First-principles data

Crystal & Case & Theory & Remark & Result \\
\hline
4H-SiC & nearest-neighbor V_{C}–V_{Si} pair, Si at the h site, C at the k site, total moment 2 μB for q = 0 and 1 μB for q = -1, metastable geometry for q = -1 & r2SCAN meta-GGA & the spin is unsure & ΔQ (0/-1) 0.82 amu^½ Å; largest shift in atomic position between the relaxed 0 and -1 charge states 0.05 Å \\
gaseous IrI2 & name: iridium diiodide & CCSD(T)//ωB97X-D3(BJ) & not checked against measurements & IE_v 9.03 eV; electron affinity (adiabatic) 3.26 eV \\
AlN in the NaCl (B1) structure containing 25% magnesium and 8.33% molybdenum on the metal sites & zero external stress, random alloy modelled by one Al32Mg12Mo4N48 SQS & r2SCAN+rVV10 & - & effective coordination of Al atoms 5.8; mean bond distance of Al to its bonded neighbours 2.036 Å; effective coordination of Mg atoms 5.9; mean bond distance of Mg to its bonded neighbours 2.133 Å; effective coordination of Mo atoms 5.2; mean bond distance of Mo to its bonded neighbours 1.983 Å \\
clean a-InGaZnO4 slab & surface Zn atom (bonded to 3 O, and to N of the adsorbate; 1.6 Å below the adsorbate-free surface's top heavy atom) beside reacted SiH(NMe2)3 (split into C6H18N3Si (on O and Zn) and H (on Ga)), surface coverage 0.86 nm⁻² & PBEsol ΔSCF on r2SCAN+rVV10 geometries & its lab check passed, but had no case like this; one small patch, and a learned potential made the glass; other products may be lower & XPS chemical shift of Zn 2p3/2 from the substrate component 0.09 eV \\